Simulation summary

compound & system & theory & remark & energy cost of removal at the easiest site found, with any ligands abstracted from the surface [eV] \\
\hline
Br-adsorbed GaAs(110) (θ = 11.8 Br/nm², initially adsorbate-free surface) & removal of one surface atom as GaBr3(g), 1.35 nm² cell & RPBE//r²SCAN+rVV10 & not checked against measurements; a rebuilt layer, which a real surface needn't reach; an upper bound & -0.25 \\
Ge(111):H, one H on each top Ge atom, after substituting Cl for 2.4 H per nm² & removal of one surface atom as GeCl2(g), 1.25 nm² cell & RPBE//r²SCAN+rVV10 & not checked against measurements; an upper bound & 2.95 \\
Cl-covered Si(111) at 15.6 Cl atoms/nm², starting from the clean (2×2) reconstruction with adatoms and rest atoms & removal of one surface atom as SiCl4(g), 1.53 nm² cell & RPBE//r²SCAN+rVV10 & not checked against measurements; a rebuilt layer, which a real surface needn't reach; an upper bound & -0.17 \\
initially clean GaN(10-10) with 9.1 adsorbed HBr molecules per nm² & removal of one surface atom as NH3(g), 0.99 nm² cell & RPBE//r²SCAN+rVV10 & not checked against measurements; a rebuilt layer, which a real surface needn't reach; an upper bound & -0.08 \\
initially bare α-MoO$_{3}$(010) slab carrying 7.0 adsorbed HBr per nm² & removal of one surface atom as H2O(g), 1.29 nm² cell & HSE06//r²SCAN+rVV10 & not checked against measurements; a rebuilt layer, which a real surface needn't reach; an upper bound; the slab may be too thin & 0.52 \\
rearranged model of OH-containing a-Ta$_{2}$O$_{5}$ with HCl adsorbed at an areal density of 6.3 nm⁻² & removal of one surface atom as H2O(g), 1.27 nm² cell & RPBE//r²SCAN+rVV10 & not checked against measurements; a rebuilt layer, which a real surface needn't reach; an upper bound; one patch of a glass that a learned potential made; the starting surface has a lower form & 0.16 \\
initially bare CoSi2(111), ending in a Si-Co-Si trilayer, after adsorbing 8.2 Cl per nm² & removal of one surface atom as CoCl3(g), 1.10 nm² cell & rev-vdW-DF2//r²SCAN+rVV10 & not checked against measurements; an upper bound & 7.06 \\
initially bare 4H-SiC(11-20) after adsorption of 14.9 O per nm² & removal of one surface atom as Si(g), 1.07 nm² cell & rev-vdW-DF2//r²SCAN+rVV10 & not checked against measurements; a lower structure may exist; a rebuilt layer, which a real surface needn't reach; an upper bound & 7.05 \\
initially bare W(110), after adsorbing 10.6 Br per nm² & removal of one surface atom as WBr4(g), 0.85 nm² cell & rev-vdW-DF2//r²SCAN+rVV10 & not checked against measurements; an upper bound & 4.45 \\
Pd(100) surface carrying 0.8 adsorbed chlorine atoms per nm², with no termination before adsorption & removal of one surface atom as Pd(g), 1.21 nm² cell & rev-vdW-DF2//r²SCAN+rVV10 & not checked against measurements; an upper bound; its electronic state is in doubt; r2SCAN+rVV10's magnetism here may be an artefact & 4.52 \\
F-adsorbed HfN(100) (θ = 14.7 F/nm², initially adsorbate-free surface) & removal of one surface atom as NF3(g), 0.81 nm² cell & r²SCAN+rVV10 & not checked against measurements; a rebuilt layer, which a real surface needn't reach; an upper bound; r2SCAN+rVV10's magnetism here may be an artefact & 15.05 \\
initially bare (100) surface of ZrN after replacing 4.8 N per nm² with 3 F each & removal of one surface atom as ZrF4(g), 0.84 nm² cell & r²SCAN+rVV10 & not checked against measurements; a rebuilt layer, which a real surface needn't reach; an upper bound; its electronic state is in doubt & 3.08 \\
O-adsorbed TiN(100) (θ = 16.8 O/nm², initially adsorbate-free surface) & removal of one surface atom as Ti(g), 0.71 nm² cell & r²SCAN+rVV10 & not checked against measurements; a rebuilt layer, which a real surface needn't reach; an upper bound; the slab may be too thin & 12.59 \\
diamond(111), with one H on each top C atom, after adsorbing 1.1 HF per nm² & removal of one surface atom as CF(g), 0.88 nm² cell & RPBE//r²SCAN+rVV10 & not checked against measurements; a rebuilt layer, which a real surface needn't reach; an upper bound; this coverage is unstable against its neighbours, or a lower structure was missed & 8.09 \\
initially bare Ag(111), after adsorbing 6.9 H per nm² & removal of one surface atom as Ag(g), 0.86 nm² cell & RPBE//r²SCAN+rVV10 & not checked against measurements; an upper bound & 2.46 \\
rutile SnO$_{2}$(110) hydroxylated with 4.7 terminal + 4.7 bridging OH nm⁻², with 9.3 OH nm⁻² exchanged for Br & removal of one surface atom as SnBr4(g), 1.29 nm² cell & rev-vdW-DF2//r²SCAN+rVV10 & not checked against measurements; an upper bound; sensitive to the slab's thickness & 1.74 \\